First-principles data

Compound & Symmetry & expt. & Method & Formation enthalpy [eV per atom] \\
\hline
SrCrO4 & P21/c & formation enthalpy = -1435 kJ/mol (monoclinic) & r²SCAN & -2.56 \\